Calculated properties

formula, theory, remark, reaction energy (each species adsorbed separately) [eV]
the reaction cyclo[C(CHCH2)CHCHCHCHCH]* → cyclo[C(CHCH)CHCHCHCHCH]* + H* on Mo(321), r2SCAN+rVV10//rev-vdW-DF2, not checked against measurements, -0.31
H-elimination step cyclo[CH2CH2CH2CH2CH]* → cyclo[CH2CH2CH2CHCH]* + H* on an Ru(0001) slab, RPBE//rev-vdW-DF2, not checked against measurements, -0.55